Calculated properties

Au2Ra3O4Br2 [I4/mmm]
functional: rev-vdW-DF2
density: 8.92 g/cm³
energy above competing phases: 57 meV/atom
states at Fermi level: 0.10 per eV per atom

α-sodium metaaluminate [R-3m]
functional: PBEsol
density: 3.59 g/cm³
observed: density = 3.61 g/cm³ (α-NaFeO2 type, high-pressure form, synthesised at 110 kbar and 900 C)

Mg2InO2(BO3) [Pm]
functional: r2SCAN
density: 4.52 g/cm³
energy above competing phases: 26 meV/atom
cohesive energy: 5.49 eV/atom

Li5Mn2CoP2H6 [C2/m]
functional: r2SCAN
density: 2.65 g/cm³
cohesive energy: 2.98 eV/atom

Rb2FeO2 [I4/mmm]
functional: r2SCAN
density: 3.79 g/cm³
energy above competing phases: 180 meV/atom
cohesive energy: 3.65 eV/atom
states at Fermi level: 0.27 per eV per atom

AcCoBr [P-3m1]
functional: r2SCAN+rVV10
density: 7.03 g/cm³
energy above competing phases: 83 meV/atom
cohesive energy: 4.44 eV/atom
states at Fermi level: 0.38 per eV per atom

Nb2O3 (niobium sesquioxide) [P4/m]
functional: r2SCAN
density: 6.41 g/cm³
cohesive energy: 6.78 eV/atom
states at Fermi level: 0.28 per eV per atom

WTeSe [Cm]
functional: r2SCAN+rVV10
density: 9.21 g/cm³
energy above competing phases: 33 meV/atom
cohesive energy: 4.84 eV/atom

IrRhMgH6 [I4mm]
functional: PBEsol
density: 6.96 g/cm³
states at Fermi level: 0.20 per eV per atom

CuBa2O2Cl [R3m]
functional: r2SCAN+rVV10
density: 4.54 g/cm³
energy above competing phases: 34 meV/atom
cohesive energy: 4.95 eV/atom

h-RuScSi
functional: PBE
density: 6.20 g/cm³
energy above competing phases: -96 meV/atom
cohesive energy: 6.06 eV/atom
states at Fermi level: 0.32 per eV per atom

Ca2BC3N3 [P1]
functional: r2SCAN
density: 1.95 g/cm³
energy above competing phases: 536 meV/atom
cohesive energy: 5.66 eV/atom

double perovskite cesium sodium scandium chloride
functional: r2SCAN
density: 3.13 g/cm³
cohesive energy: 3.83 eV/atom

Co4MgLa [P63mc]
functional: r2SCAN
density: 7.11 g/cm³
cohesive energy: 4.00 eV/atom
states at Fermi level: 0.762 per eV per atom

LaPtAl [P-6m2]
functional: r2SCAN
density: 8.53 g/cm³
states at Fermi level: 0.683 per eV per atom

CoMg2NaH4 [I-42m]
functional: PBE
density: 2.67 g/cm³
energy above competing phases: 128 meV/atom
cohesive energy: 2.36 eV/atom